Computed values

Ga4AlPAs4 in Cm, No. 8, (010) face, 4.0-Å-thick slab / CHGNet 0.3.0 (machine-learned potential) / surface energy 0.33 J/m2
Si3H in P-3m1, sheet, 1 layer / WC / mean electron mass 0.21 m_e